Simulation summary

In-Ga-Zn oxide (amorphous, 1:2:1 metal atomic ratio), Ga atom (bonded to 5 O; 2.51 Å from the defect) at interstitial H (charge -1; as a hydroxyl; nearest metals Ga at 2.2 Å, Zn at 2.4 Å, Zn at 2.5 Å, Ga at 2.5 Å and Zn at 2.6 Å); r2SCAN meta-GGA (remark: not checked against measurements; a learned potential made the glass; metals trap two of the electrons, and in HSE06 such forms are almost never as stable as charge +1; includes a lasting rearrangement of the glass; without the cell's charged background, about 0.2 eV higher per unit of positive charge; with the core hole its sign may differ); ΔE_B(Ga 1s, initial state) with respect to the pristine-film Ga average -0.10 eV; initial-state Ga 1s core-level binding energy shift relative to the same atom in the defect-free structure -0.18 eV
metathesis reaction MoO(CH3)3Cl + Al(CH3)3 → MoO(CH3)4 + Al(CH3)2Cl in the gas phase; transition-state theory with Eckart tunneling on PBE0-D3(BJ)//ωB97X-D3(BJ) (remark: not checked against measurements; a lower saddle may exist; overstated, as the saddle lies below the reactants); log10(k_∞/cm³ molecule⁻¹ s⁻¹) at 100 °C -12.7; log10(k_∞/cm³ molecule⁻¹ s⁻¹) at 200 °C -13.3; log10(k_∞/cm³ molecule⁻¹ s⁻¹) at 300 °C -13.6; log10(k_∞/cm³ molecule⁻¹ s⁻¹) at 400 °C -13.8
baddeleyite-type HfO2, sulfur–barium defect pair (SO–BaHf), most favourable atomic arrangement for each defect charge; DD-r2SCAN (remark: not checked against measurements); lowest eigenvalue of the elastic dipole tensor in charge state 0 (positive for lattice expansion) 15.2 eV; median of the three elastic dipole tensor eigenvalues for the defect with charge 0 (positive when the crystal tends to expand) 32.2 eV; maximum eigenvalue of the elastic dipole tensor P_ij for q = 0 (positive = expansive) 42.4 eV
IrSi [Pnma], antimony impurity atoms dissolved, rich limits from the elemental reference phases or the onset of spontaneous vacancy formation, neglecting secondary compound phases; RPBE on r2SCAN geometries (remark: the same calculation in r2SCAN missed its lab check; this route is in doubt); activation energy for Si-vacancy-mediated diffusion at equilibrium under Ir-rich conditions, referenced to the most stable site 2.87 eV; Q (V_Si mechanism, equilibrium, Si-rich, from the most stable site) 4.20 eV
the aqueous cleavage of the Al-N bond of Al(OH)2(H2O)-NHAl(OH)2(H2O) (a cluster model of AlN) by two HF, 3 further explicit waters, etchant at 1 mol/L, its parts already together, a path on which the metal first binds the new group; ωB97M-V/SMD//B3LYP-D4 (remark: this method missed its lab check; includes the metal's uptake of water; the metal may hold too few waters; forms with a further bridge, which can be much lower, were left out); complexation free energy at 25 °C (reactant complex minus separated reactants) -39.4 kJ/mol; G_rel of the 1st TS (forming Al–F bond, 25 °C, zero at separated reactants) -21.2 kJ/mol; relative Gibbs energy of intermediate 1 (bond intact, new group other than H2O on the metal center, 25 °C, separated reactants = 0) -80.5 kJ/mol; Gibbs free energy change ΔG on going from the separated reactants to the second TS (Al–F bond formation) at 25 °C -49.2 kJ/mol
Ru at the Si site of the Σ5 (310) symmetric tilt grain boundary about [001] in fluorite CoSi2, segregant areal density 1.12 nm^-2; PBEsol + Landauer transport (remark: the same calculation in r2SCAN missed its lab check on pure metals' clean boundaries; a lower structure may exist; may not be converged); excess specific resistance relative to the clean boundary 0.39 fΩ m²; resistance-area product 2.62 fΩ m²; average electron reflection coefficient 67.9 %; Landauer–Büttiker conductance per unit area 0.2593 ×10¹⁵ S/m²
w-AlN, scandium–hafnium defect pair (ScAl–HfAl), charge 0, spin 1/2, about C1 symmetry, nucleus: Hf with 4 N at 2.02 to 2.09 Å, part of the defect, 3.02 Å from the atom with the most spin; PBEsol on HSE06 geometries; net unpaired spin inside the atomic Voronoi polyhedron 0.248 electrons
CH3C(CH3)CH3* dissociation to CH3C(CH2)CH3* + H* on the HfN(100) surface exposing both Hf and N; rev-vdW-DF2 (remark: this method missed its lab check); transition-state energy relative to the adsorbed reactant 1.36 eV
hexagonal wurtzite Al0.67Sc0.33N(0001) slab between the Ti-terminated (111) surfaces of two TiN electrodes shorted together, 8 cation planes thick, ordered alloy with zigzag chains of the rarer cation, rock-salt TiN strained to fit the film, single domain, with In in place of all the outermost cations at its top interface, at the top electrode; PBEsol with a finer k-mesh on r2SCAN+rVV10 geometries (remark: the same calculation in r2SCAN+rVV10 missed its lab check; the electrode is strained by up to 5.6%; an interface reacted; includes any change in the interface's bonding); Φ_n(P away from electrode) − Φ_n(P toward electrode) 0.74 eV
Si(110) with top-site H termination (one H per top Si atom) and 4.8 I per nm² substituted for H, removal of one surface atom as SiI(g), lateral cell area of 1.25 nm²; RPBE//r2SCAN+rVV10 (remark: not checked against measurements; an upper bound); removal energy at the easiest site found, with any ligands taken from the surface 3.64 eV
amorphous oxide of Ga and Zn in the atomic ratio 1:1, O atom (bonded to 1 Ga and 2 Zn; 2.93 Å from the defect) at an O vacancy holding one H (charge +1; as H on metal; the missing O was bonded to 1 Ga and 2 Zn; nearest metals Zn at 2.0 Å, Ga at 2.1 Å, Zn at 2.3 Å, Ga at 2.9 Å and Ga at 3.2 Å); r2SCAN meta-GGA (remark: such values missed their lab check; a learned potential made the glass); C_Q (e²qQ/h) of ¹⁷O 5.25 MHz; asymmetry η_Q of the quadrupole coupling tensor 0.74
cubic GaSb, substitutional tantalum impurity at the gallium site (TaGa), charge q = 0, 2S = 2, n_def = 1×10²⁰ cm⁻³, T = 300 K, BTE-RTA; PBEsol (partly with r2SCAN force constants) + T-matrix and Boltzmann transport (remark: the same calculation in r2SCAN missed its lab check; leaves out scattering by the defect's spin or reorientation; the host's gap nearly or wholly closes in this functional; sensitive to a small gap between the defect's levels); ν at 50% cumulative κ_L 0.94 THz; mean free path below which phonons carry 50% of the heat 300 nm
nitrogen interstitial close to the SiO2/Si3N4 interface, z = 1.2 Å into a-SiO2 (z = 0 at interface 1), nearest bonded atoms 1 N at q = +3 and 3 Si at q = -3, ε_F = ε_VBM of a-Si3N4, μ set by molecular N2; HISS (remark: one site in one model; the defect moves or rebonds away from this site; its depth differs with its charge; not checked against measurements); formation energy of the defect with charge q = +1 1.73 eV; formation energy of the defect with charge q = -1 4.81 eV
the aqueous cleavage of the Zr-O bond of Zr(OH)3-OZr(OH)3 (a cluster model of ZrO2) by HF2⁻, 1 further explicit water, etchant at 1 mol/L, a path on which the metal first binds the new group; r2SCAN-D4/SMD//B3LYP-D4 (remark: this method missed its lab check; includes the metal's uptake of water; the metal may hold too few waters; with so few waters the separated reactants lie too high, so the etchant seems too reactive; forms with a further bridge, which can be much lower, were left out); complexation free energy at 25 °C (reactant complex minus separated reactants) -13.9 kJ/mol; G_rel of the 1st TS (forming Zr–F bond, 25 °C, zero at separated reactants) 0.2 kJ/mol; relative Gibbs energy of intermediate 1 (bond intact, new group other than H2O on the metal center, 25 °C, separated reactants = 0) -69.9 kJ/mol; Gibbs free energy change ΔG on going from the separated reactants to the second TS (Zr–F bond formation) at 25 °C -46.1 kJ/mol; second-intermediate free energy referenced to the free reactants (bond not yet broken, entering group other than water bonded to the metal, 25 °C) -120.5 kJ/mol; free energy of the H-transfer transition state TS3 relative to the isolated reactants at 25 °C -68.6 kJ/mol
amorphous oxide of In and Zn in the atomic ratio 1:2, O atom (neighbours Zn at 2.07 Å (which has 3 O), Zn at 2.07 Å (4 O), Zn at 2.11 Å (5 O), Zn at 2.13 Å (5 O), Zn at 2.32 Å (5 O); 2.67 Å from the defect) at an O vacancy (charge 0; the missing O was bonded to 4 Zn; nearest metals Zn at 1.4 Å, Zn at 1.6 Å, Zn at 1.7 Å, Zn at 2.3 Å and Zn at 3.1 Å); r2SCAN meta-GGA (remark: not checked against measurements; a learned potential made the glass; with the core hole its sign may differ); ΔE_B(O 1s, initial state) with respect to the pristine-film O average 0.17 eV; initial-state O 1s core-level binding energy shift relative to the same atom in the defect-free structure 0.19 eV
single Ru adatom on Ta(110) with Ge in a quarter of its top layer; transition-state theory on r2SCAN+rVV10 (remark: not checked against measurements; probably depends on the cell's size; the clean slab's structure differs between functionals; the added element's arrangement is assumed); adatom hop rate per path along the easy diffusion direction at 25 °C 1.5e-08 s⁻¹; adatom hop rate per path along the easy diffusion direction at 100 °C 0.00018 s⁻¹; adatom hop rate per path along the easy diffusion direction at 250 °C 8.6 s⁻¹; adatom hop rate per path along the easy diffusion direction at 400 °C 3300 s⁻¹